## GaN, In_Ga-V_Ga complex, most stable configuration on the diffusion path
HSE06 results
remark: a rival form or path lies close; not checked against measurements
relaxation volume in charge state -3 with the Fermi level at the valence band maximum: 12.1 Å³
relaxation volume ΔV_rel of the -3 charge state, Fermi energy at the conduction band edge: -6.2 Å³